* As on a Si site at the Si-terminated CoSi2(111)/N-terminated wurtzite AlN(000-1) coincidence interface, Γ = 1/1.10 atoms/nm², 9:13 interface supercell, twisted by 13.9°, AlN lattice strained 0.7% and 0.7%: DFT (r2SCAN) (remark: not checked against measurements; an idealized interface, with no sites tried inside the AlN; the conductor would break within itself first) free-surface segregation energy (substitutional, bulk CoSi2 reference, solute on the CoSi2 fracture face, negative = binding) -1.52 eV